First-principles data

[rev-vdW-DF2] solid Gd(C8H17N2)3 (C8H17N2 has SMILES CC[N-]C(C)=NC(C)(C)C), molecular crystal, space group P21/c, 4 formula units per primitive cell: average Gd-N bond distance = 2.407 Å, shortest intermolecular hydrogen–hydrogen contact distance = 2.06 Å, min. intermol. C-H dist. = 2.81 Å, min. intermol. N-H dist. = 2.83 Å
[harmonic transition-state theory on r²SCAN+rVV10//rev-vdW-DF2] the reaction SiH2SiH2* → 2 SiH2* on Co/Si-terminated CoSi(100) (remark: the same calculation in rev-vdW-DF2 missed its lab check on barriers; the saddle has no imaginary mode on a rigid slab; the slab's lower magnetic state isn't used): base-10 logarithm of the forward reaction rate constant in s⁻¹ at 200 °C = 5.1, base-10 logarithm of the forward reaction rate constant in s⁻¹ at 300 °C = 6.5, base-10 logarithm of the forward reaction rate constant in s⁻¹ at 400 °C = 7.5, log10 of the backward rate constant in site⁻¹ s⁻¹ at 300 °C and unit coverages = 7.4
[optB86b-vdW on r²SCAN geometries] MoSi2 (I4/mmm, tetragonal), silver diffusion via vacancies, on Si's site, paired with a vacancy of Si (remark: the same calculation in r2SCAN missed its lab check; may not be converged with the cell's size): diffusion activation energy at constant vacancy concentration = 0.93 eV
[ωB97X-D3(BJ)] gaseous RhCp(CO)(NMe3), name: carbonyl(cyclopentadienyl)(trimethylamine)rhodium: Hirshfeld charge of the rhodium atom = 0.18 e, Hirshfeld charge on the Cp ligand = -0.21 e, Hirshfeld charge on the CO ligand = -0.17 e, Hirshfeld charge on the trimethylamine ligand = 0.20 e